Simulation summary

Q: What does DFT (r2SCAN) give for AmF$_7$Fr$_2$ (C2/c)?
A: The volume is 19 Å³ per atom.

Task: estimate the DFT (r2SCAN) result for BaFe$_2$Se$_4$ (I4/m).
Answer: gap slope with pressure -46.7 meV/GPa, calculated gap slope with log volume 1.27 eV, calculated least direct gap slope with log volume 1.65 eV, log moment slope with log volume 0.33 and hydrostatic bulk modulus 27.1 GPa

Q: What does r2SCAN+U give for Cl$_6$Tl$_2$U (C2/m)?
A: The sizes of spin moments (with spin-orbit coupling, U) is 1.76 μB and the net spin moment (with spin-orbit coupling) is 1.90 μB per formula unit.

Q: What does DFT (r2SCAN) give for CoAuSe2 (P63/mmc)?
A: The volume is 20 Å³ per atom.